First-principles data

Q: What does r²SCAN give for RbThCuS<sub>3</sub> in Cmcm, No. 63?
A: The cell volume per atom is 26.4 Å3/atom.

Task: estimate the HSE06 result for SiC<sub>7</sub> in P-43m, No. 215 (+1.6% (001) biaxial strain).
Answer: calculated bandgap 3.31 eV

Task: estimate the LDA result for W3ReSe8 in #187 (at 6 GPa) (remark: doubtful: the average over energy may be far from the value at the Fermi level itself, and can even change the other way).
Answer: D(E) averaged from about 0.4 eV below to about 0.4 eV above E<sub>F</sub> 0.230 states/eV per atom

Q: What does PBEsol give for Mg<sub>6</sub>AuSb in Amm2, No. 38?
A: The cell volume per atom is 21.4 Å3/atom.

Task: estimate the LDA result for CoS<sub>2</sub> (cobalt disulphide) in Pa-3, No. 205 (FM).
Answer: net magnetization 0.00 μB/atom
As measured, CoS2 (pyrite, Pa-3) has a saturation moment per atom of 0.3 μB.

Task: estimate the vdW-DF result for Mn<sub>6</sub>GaSn in P-6m2, No. 187 (ferromagnetic (0001) planes stacked antiferromagnetically).
Answer: net magnetization 0.07 μB/atom

Q: What does WC give for B2 rubidium fluoride (remark: doubtful: it includes the strain energy of another functional's geometry)?
A: The energy difference ΔE vs. the rock salt (B1) structure is 85.03 meV/atom.

Task: estimate the RPBE result for YLuAl2O6 in P-3m1.
Answer: harmonic mean of the directional hole effective masses 1.221 m₀